* FeCd₄OTeSe₃ in P1, triclinic: SCAN+rVV10 (remark: doubtful: it includes the strain energy of another functional's geometry) energy of mixing from Cd4FeOSe4 and Cd4FeOTe4 in the I-4 structure 4.773 meV/atom